DFT results

Compound	Case	Method	Remark	Result
fluorinated bixbyite Y2O3(111), with 3.1 bridging F per nm²	surface O atom (bonded to H and 3 Y; 0.5 Å below the adsorbate-free surface's top heavy atom) beside reacted HCOOH (split into CHO2 (on Y) and H (on O)), coverage 0.52 per nm²	r2SCAN ΔSCF on r2SCAN+rVV10 geometries	its lab check passed, but had no case like this; other products may be lower	BE(O 1s) relative to E_vac of the surface prior to adsorption (single-line experimental calibration) 536.68 eV; O 1s relative binding energy (substrate line set to zero) 2.71 eV; initial-state component of the O 1s binding energy shift with respect to the substrate line 1.44 eV; final-state component of the O 1s CLS (referenced to the substrate line) 1.27 eV
IrAl(110)/SiO2(0001) coincidence interface (α-quartz, O-terminated), Cl on Al site	solute coverage 1 atom per 1.27 nm², 10:6 coincidence cell, 0° rotation, SiO2 strained 1.4% and -0.6%	RPBE	not checked against measurements; an idealized interface, with no sites tried inside the SiO2; the partner has distorted; the solute relaxes over 1 Å off that site	energy change on moving the solute from a substitutional site in bulk IrAl to the most stable segregation site -3.20 eV
single cobalt adatom at an A-type step, with its square microfacet, on Zr(0001)	-	transition-state theory on r2SCAN+rVV10 with PBEsol's prefactor	this method missed its lab check on barriers; functionals disagree on its spin; the slab's magnetism may be an artefact	rate constant k(25 °C) per path for hops along the step's lower edge 0.035 s⁻¹; rate constant k(100 °C) per path for hops along the step's lower edge 24 s⁻¹; rate constant k(250 °C) per path for hops along the step's lower edge 39000 s⁻¹; rate constant k(400 °C) per path for hops along the step's lower edge 2.4e+06 s⁻¹
In-Ga-Zn oxide (amorphous, 10:1:1 metal atomic ratio)	O atom (neighbours In at 2.13 Å (which has 6 O), In at 2.16 Å (6 O), In at 2.28 Å (6 O), In at 2.30 Å (6 O)), defect-free, melt-quenched sample 6, broadened by 1 eV, energy scale aligned to the experimental peak of ZnO	r2SCAN with a full core hole	not checked against measurements; a learned potential made the glass	O K-edge absorption cross section at the 1st of 3 peaks 1.03 Mb; σ_abs at O K-edge peak 2 of 3 0.75 Mb; oxygen K-edge X-ray absorption cross section at peak 3 of 3 0.75 Mb